DFT results

hexagonal Y2O2S (P-3m1), (11-20) surface, 5.7 Å film | HSE06@PBE | theoretical smallest direct gap 3.261 eV
2H-WTe2 (P63/mmc) | GGA-PBEsol | theoretical smallest direct gap 0.999 eV